{"compound": "Ti5NbIn2", "space_group": "I4/mmm", "method": "r2SCAN meta-GGA", "field gradient Vzz (Nb) [×10²¹ V/m²]": 9.90, "field gradient's asymmetry (Nb)": 0.00, "quadrupole coupling size (Nb) [MHz]": 76.6, "highest NQR line (Nb) [MHz]": 12.8, "field gradient Vzz (In) [×10²¹ V/m²]": -9.16, "field gradient's asymmetry (In)": 0.00}
{"compound": "Ba2GaSb2", "space_group": "Ibam", "method": "r2SCAN+rVV10", "field gradient Vzz (Ba) [×10²¹ V/m²]": -1.83, "field gradient's asymmetry (Ba)": 0.94, "quadrupole coupling size (Ba) [MHz]": 10.5, "highest NQR line (Ba) [MHz]": 5.95, "field gradient Vzz (Ga) [×10²¹ V/m²]": -0.29, "field gradient's asymmetry (Ga)": 0.40}
{"compound": "rhombohedral NpY3Na3Se8", "space_group": "R-3m", "method": "r2SCAN+rVV10", "field gradient Vzz (Na) [×10²¹ V/m²]": -0.083, "field gradient's asymmetry (Na)": 0.08, "quadrupole coupling size (Na) [MHz]": 0.209, "highest NQR line (Na) [MHz]": 0.105, "field gradient Vzz (Y) [×10²¹ V/m²]": 1.04, "field gradient's asymmetry (Y)": 0.64}
{"compound": "AgNiCl2F3", "space_group": "C2/c", "method": "r2SCAN+U", "field gradient Vzz (Ag) [×10²¹ V/m²]": -16.6, "field gradient's asymmetry (Ag)": 0.20, "field gradient Vzz (Ni) [×10²¹ V/m²]": -5.62, "field gradient's asymmetry (Ni)": 0.89, "quadrupole coupling size (Ni) [MHz]": 22.0, "highest NQR line (Ni) [MHz]": 12.4}
{"compound": "tetragonal NpAuRb2O6", "space_group": "I4/mmm", "method": "r2SCAN meta-GGA", "field gradient Vzz (Rb) [×10²¹ V/m²]": -1.00, "field gradient's asymmetry (Rb)": 0.00, "quadrupole coupling size (Rb) [MHz]": 3.22, "highest NQR line (Rb) [MHz]": 1.61, "field gradient Vzz (Np) [×10²¹ V/m²]": 84.8, "field gradient's asymmetry (Np)": 0.00}
{"compound": "tetragonal Cd2La2AsPO2", "space_group": "P4mm", "method": "r2SCAN meta-GGA", "field gradient Vzz (P) [×10²¹ V/m²]": 1.00, "field gradient's asymmetry (P)": 0.00, "field gradient Vzz (O) [×10²¹ V/m²]": 0.105, "field gradient's asymmetry (O)": 0.88, "quadrupole coupling size (O) [MHz]": 0.065, "highest NQR line (O) [MHz]": 0.017}
{"compound": "monoclinic Au3AgCa6", "space_group": "P21/m", "method": "r2SCAN meta-GGA", "field gradient Vzz (Ag) [×10²¹ V/m²]": 2.99, "field gradient's asymmetry (Ag)": 0.56}
{"compound": "orthorhombic SnIn2AuBa", "space_group": "Imm2", "method": "r2SCAN meta-GGA", "field gradient Vzz (Ba) [×10²¹ V/m²]": 4.77, "field gradient's asymmetry (Ba)": 0.04, "quadrupole coupling size (Ba) [MHz]": 27.2, "highest NQR line (Ba) [MHz]": 13.6, "field gradient Vzz (Sn) [×10²¹ V/m²]": -12.4, "field gradient's asymmetry (Sn)": 0.72}
{"compound": "triclinic CdRaP2O7", "space_group": "P-1", "method": "r2SCAN meta-GGA", "field gradient Vzz (Ra) [×10²¹ V/m²]": 19.6, "field gradient's asymmetry (Ra)": 0.54, "field gradient Vzz (Cd) [×10²¹ V/m²]": 12.7, "field gradient's asymmetry (Cd)": 0.42}
{"compound": "rhombohedral RhLa2Se", "space_group": "R-3m", "method": "r2SCAN+rVV10", "field gradient Vzz (Se) [×10²¹ V/m²]": 1.50, "field gradient's asymmetry (Se)": 0.00}
{"compound": "orthorhombic AmFeO3", "space_group": "Pnma", "method": "r2SCAN+U", "field gradient Vzz (Fe) [×10²¹ V/m²]": 1.25, "field gradient's asymmetry (Fe)": 0.81}
{"compound": "orthorhombic AlNi2La", "space_group": "Pmma", "method": "r2SCAN meta-GGA", "field gradient Vzz (La) [×10²¹ V/m²]": -2.85, "field gradient's asymmetry (La)": 0.69, "quadrupole coupling size (La) [MHz]": 14.2, "highest NQR line (La) [MHz]": 2.89, "field gradient Vzz (Al) [×10²¹ V/m²]": 1.61, "field gradient's asymmetry (Al)": 0.46}